Simulation summary

crystal	case	functional	remark	common logarithm of the desorption rate coefficient k_des in s⁻¹ at 200 °C	common logarithm of the desorption rate coefficient k_des in s⁻¹ at 300 °C	common logarithm of the desorption rate coefficient k_des in s⁻¹ at 400 °C
MeCpH adsorbed on Al-terminated D023-ZrAl3(110)	MeCpH: 1-methylcyclopentadiene	detailed balance with unit sticking on r2SCAN+rVV10//rev-vdW-DF2	the same calculation in rev-vdW-DF2 missed its lab check on binding energies	6.3	8.3	9.7
CH3CH2CCH on Co/Si-terminated CoSi2(110)	-	detailed balance with unit sticking on RPBE//rev-vdW-DF2	the same calculation in rev-vdW-DF2 missed its lab check on binding energies	1.3	4.3	6.4
HI adsorbed on Al/Cu-terminated η2-CuAl(001) (axes b < c < a)	-	detailed balance with unit sticking on rev-vdW-DF2	this method missed its lab check on binding energies; some starts fell apart, so it may be short-lived	10.9	11.5	11.8
atomic Cl adsorbed on Al/Ru-terminated RuAl(110)	-	detailed balance with unit sticking on optB88-vdW//rev-vdW-DF2	the same calculation in rev-vdW-DF2 missed its lab check on binding energies	-23.9	-17.3	-12.6
CH2NH on the Al-terminated (10-11) surface of Ni2Al3	-	detailed balance with unit sticking on optB88-vdW//rev-vdW-DF2	the same calculation in rev-vdW-DF2 missed its lab check on binding energies	-10.0	-5.2	-1.8
CO on the Al-terminated (100) surface of NiAl	-	detailed balance with unit sticking on optB88-vdW//rev-vdW-DF2	the same calculation in rev-vdW-DF2 missed its lab check on binding energies	-2.3	1.0	3.4
CH3I adsorbate on a Ni/Si-terminated NiSi(010) slab (bulk axes b < a < c)	-	detailed balance with unit sticking on rev-vdW-DF2	this method missed its lab check on binding energies	8.6	9.6	10.3
SiH2F2 on the Si-terminated (110) surface of Mo5Si3	-	detailed balance with unit sticking on RPBE//rev-vdW-DF2	the same calculation in rev-vdW-DF2 missed its lab check on binding energies	11.1	12.1	12.7
cyclo-C(CH2)CHCHCHCH adsorbed on the Hf/N-terminated HfN(100) surface	-	detailed balance with unit sticking on rev-vdW-DF2	this method missed its lab check on binding energies	-17.0	-11.0	-6.8
Pt(CH3)2(CO)2_ads on platinum (111)	-	detailed balance with unit sticking on r2SCAN+rVV10//rev-vdW-DF2	the same calculation in rev-vdW-DF2 missed its lab check on binding energies	-15.4	-9.6	-5.5
Si2Cl6/ScSi(010) (Sc/Si-terminated, axis convention c < a < b)	-	detailed balance with unit sticking on r2SCAN+rVV10//rev-vdW-DF2	the same calculation in rev-vdW-DF2 missed its lab check on binding energies; some starts fell apart, so it may be short-lived	-22.7	-15.9	-11.1
CH3I on the (101) face of Al/Cu-terminated θ-CuAl2	-	detailed balance with unit sticking on rev-vdW-DF2	this method missed its lab check on binding energies	10.6	11.2	11.6
SiH3Br(ads) on HfSi(210) (Si-term., b < c < a)	-	detailed balance with unit sticking on r2SCAN+rVV10//rev-vdW-DF2	the same calculation in rev-vdW-DF2 missed its lab check on binding energies; some starts fell apart, so it may be short-lived	-2.7	0.7	3.0
SiF3N(CH3)2 on Si-terminated ZrSi2(021) (cell axes c < a < b)	-	detailed balance with unit sticking on optB88-vdW//rev-vdW-DF2	the same calculation in rev-vdW-DF2 missed its lab check on binding energies	10.8	11.7	12.4
Mo(C6H6)2 adsorbed on Mo(321)	-	detailed balance with unit sticking on RPBE//rev-vdW-DF2	the same calculation in rev-vdW-DF2 missed its lab check on binding energies; an adsorbate's ring lies on the surface, and has nearly left its metal	-12.0	-7.0	-3.5
1,5-COD adsorbate on Ir(100)	cod: 1,5-cyclooctadiene	detailed balance with unit sticking on rev-vdW-DF2	this method missed its lab check on binding energies	-11.4	-6.1	-2.4
Ta(CH3O)5 on N-terminated ε-TaN(10-11)	-	detailed balance with unit sticking on optB88-vdW//rev-vdW-DF2	the same calculation in rev-vdW-DF2 missed its lab check on binding energies; some starts fell apart, so it may be short-lived	-28.1	-19.3	-13.2
H2O2_ads on cobalt (0001)	-	detailed balance with unit sticking on r2SCAN+rVV10//rev-vdW-DF2	the same calculation in rev-vdW-DF2 missed its lab check on binding energies; some starts fell apart, so it may be short-lived	8.5	9.7	10.4